Computed values

WSTe (P63mc) by PBE+D3(BJ) → average volume per atom 20 Å^3/atom
hexagonal RbMgBO3 (P6_3/mmc, No. 194), neutral Mg vacancy (V_{Mg}), supercell size: 36 atoms by r²SCAN → net magnetic moment of the simulation cell (spin only) 2 Bohr magnetons, maximum local spin moment 0.127 Bohr magnetons